Within a calculation of effective masses (r²SCAN on HSE06's structure, without spin-orbit coupling), orthorhombic NaSi₂N₃ in No. 44 is found to have a hole mass in the lightest direction of 0.52 mₑ, a hole mass in the heaviest direction of 18.05 mₑ, a holes' distance to the next band at their edge of 1.62 eV, an electrons' least distance to the next band, among the states near their edge of 0.14 eV and a holes' least distance to the next band, among the states near their edge of 1.32 eV. Within r²SCAN, of the electrons alone, at long wavelengths, orthorhombic PdGeS in No. 29 is found to have a birefringence of 0.282 and a refractive index of 4.641.